hexagonal manganese diboride [P6/mmm, no. 191] by GGA-PBEsol (remark: not the ground state) → lowest optical phonon at the zone centre (negative if imaginary) 392.3 cm⁻¹
cubic potassium copper bismuth chloride K2CuBiCl6 [Fm-3m, no. 225] by SevenNet-l3i5 (machine-learned potential) → lowest optical phonon at the zone centre (negative if imaginary) -56.32 cm⁻¹